Calculated properties

Calculations on As substituting for Ru in RuO2 [P42/mnm] (1 in 8) with r2SCAN+D3(BJ)-ATM yield a substitution energy E_sub of -0.02 eV.

With EAM (force field), we obtain for TiAg2 [P6/mmm] an incompressibility of 116 GPa.

Calculations on Ru on the Pb site in pyrite-type PbO2 (1 of 8 replaced) with DFT (PBEsol) (remark: doubtful: the moment doesn't fit the electron count, so bands are partly filled on this k-mesh) yield a total spin magnetic moment of the cell of 2.469 μB and a maximum local spin moment of 1.302 μB.

With optPBE-vdW, we obtain for Hf on the Ta site in IrTaSi [Pnma, No. 62] (1 of 8 replaced) a D(E) averaged from about 0.4 eV below to about 0.4 eV above E_F of 0.356 states/eV per atom.

Calculations on HgIr3La2 [R-3m, No. 166] with DFT (PBEsol) yield a formation energy per atom of -0.48 eV per atom.

With HISS, we obtain for the (110) face of SnFeMn2 [F-43m, No. 216] (t_film = 6.3 Å) a net magnetic moment μ of 2.94 Bohr magnetons per atom.

With HSE06 hybrid DFT, we obtain for the (010) face of CdPb2SeTe2 [Imm2, No. 44] (t_film = 9.3 Å) a theoretical min. direct gap of 0.928 eV.

Calculations on Zn3HgSe4 [P3m1, No. 156] with Stillinger-Weber (force field) yield an incompressibility of 62 GPa.

Calculations on Mo2Sc2C3 [C2/m, No. 12] with PBEsol+DMFT yield a maximum long-time d-shell magnetic moment in the paramagnetic phase of 0.061 μB, a maximum equal-time d-shell moment of 1.728 μB and a mass enhancement factor of 1.062.

Calculations on Al8CoHf2 [Cmmm, No. 65] with r2SCAN meta-GGA yield a D(E) averaged from about 0.4 eV below to about 0.4 eV above E_F of 0.342 states/eV per atom.

With DFT (PBEsol), we obtain for Ga on the Sn site (site 1 of 2) in Sn4Pb2S3Se3 [P2/m, No. 10] (1 of 8 replaced) a unit cell dimension a of 7.173 Å, a lattice parameter b of 4.116 Å, a c-axis lattice parameter of 10.22 Å, a mean dopant–neighbour distance over the 6 closest atoms of 2.891 Å and a per-atom volume change ΔV/V_0 of -1.693 %.

With r2SCAN+D3(BJ), we obtain for H substituting for O (4-fold site) in Ba2BiTaO6 [C2/m] (1 in 18) a total spin magnetic moment of the cell of 1 μB and a maximum local spin moment of 0.178 μB.

With BEEF-vdW, we obtain for the (010) face of Ga2Ni4La2Ca [C2/m, No. 12] (t_film = 6.2 Å) (remark: doubtful: it includes the strain energy of another functional's geometry) a specific surface energy of 1.13 J m⁻².

Calculations on NiIrLa6 [P-1, No. 2] with DFT (PBEsol) yield a theoretical energy band gap of 0.00 eV.

Calculations on the (100) surface of Hf2IrSi2 [Immm] (3.8 Å film) with TM yield a D(E) averaged from about 0.2 eV below to about 0.2 eV above E_F of 0.920 states/eV per atom.

With DFT (PBEsol), we obtain for the (100) surface of NpAs2 [P4/nmm] (7.8 Å film) a theoretical energy band gap of 0.00 eV.

Calculations on CoSnMgF6 [P312, No. 149] with HSE06 hybrid DFT yield a mean atomic volume of 14.1 Å3/atom.

Calculations on the (10-10) face of InCoSc3 [P6_3/mmc, No. 194] (t_film = 5.9 Å) with HSE06 hybrid DFT yield a theoretical energy band gap of 0.00 eV.

Calculations on neutral antisite Hf on the Al sublattice in AlFe2Hf [P4/mmm, No. 123] (32 atoms per supercell) with PBEsol+DMFT yield a maximum long-time d-shell magnetic moment in the paramagnetic phase of 0.454 μB and a maximum equal-time d-shell moment of 1.710 μB.

Calculations on CuIr2La2 [Immm, No. 71] with r2SCAN meta-GGA yield a unit cell dimension a of 4.312 Å, a lattice parameter b of 5.817 Å, a c-axis lattice parameter of 8.527 Å, a theoretical density of 11.27 g/cm3, an average nearest-neighbor distance ⟨d_NN⟩ of 2.742 Å and a minimum nearest-neighbour distance of 2.594 Å.

Calculations on the (11-20) face of NbZrCGe [P-3m1, No. 164] (t_film = 8.1 Å) with DFT (PBEsol) yield a D(E) averaged from about 0.2 eV below to about 0.2 eV above E_F of 0.557 states/eV per atom.

With OFR2, we obtain for a neutral In vacancy (next to 4 Sb) in Al2In2AsSb3 [Pm, No. 6] (32-atom cell, μ_i = μ_i(pure element)) (remark: doubtful: it includes the strain energy of another functional's geometry) a defect formation energy of 2.36 eV.

Calculations on Ge substituting for C (site 1 of 3) in Zr6C5 [C2/m] (1 in 15) with r2SCAN meta-GGA yield a unit cell dimension a of 5.828 Å, a lattice parameter b of 10.17 Å, a c-axis lattice parameter of 5.832 Å, a mean dopant–neighbour distance over the 6 closest atoms of 2.530 Å and a per-atom volume change ΔV/V_0 of 3.131 %.

With r2SCAN meta-GGA, we obtain for P on the O site (3-fold site) in fergusonite NbLuO4 [C2/c, No. 15] (1 of 16 replaced) a total spin magnetic moment of the cell of 1 μB and a maximum local spin moment of 0.411 μB.

With HSE06 hybrid DFT, we obtain for RhLiS2 [P-3m1, No. 164] a theoretical energy band gap of 1.89 eV.

Calculations on S on the Cl site (site 1 of 4) in beta-AlCuCl4 (1 of 16 replaced) with r2SCAN meta-GGA yield a unit cell dimension a of 12.86 Å, a lattice parameter b of 7.656 Å, a c-axis lattice parameter of 6.068 Å, a mean dopant–neighbour distance over the 2 closest atoms of 2.155 Å and a per-atom volume change ΔV/V_0 of 1.013 %.

With HISS, we obtain for Zn on the In site (10-fold site) in In5Ag4 [C2/m, No. 12] (1 of 15 replaced) a D(E) averaged from about 0.4 eV below to about 0.4 eV above E_F of 0.254 states/eV per atom.

With PBEsol+DMFT, we obtain for the (001) face of NiCo4 [C2/m, No. 12] (t_film = 10.5 Å) a maximum long-time d-shell magnetic moment in the paramagnetic phase of 1.369 μB, a maximum equal-time d-shell moment of 1.796 μB and a mass enhancement factor of 2.734.

With r2SCAN meta-GGA, we obtain for the (11-20) face of GaAgTe2 [R3m, No. 160] (t_film = 11.1 Å) a VBM depth below vacuum of 4.99 eV.

Calculations on the (001) surface of K2OsBr6 [C2/m] (11.9 Å film) with r2SCAN meta-GGA yield an electron affinity χ of 5.00 eV.

Calculations on the (110) face of Al4CoIr5 [P4/mmm, No. 123] (t_film = 4.2 Å) with HISS (remark: doubtful: it includes the strain energy of another functional's geometry) yield a specific surface energy of 2.77 J m⁻².

Calculations on Co on the Cu site in Cu2Mg2Ca [I4/mmm, No. 139] (1 of 10 replaced) with r2SCAN meta-GGA yield a substitution energy E_sub of 1.20 eV.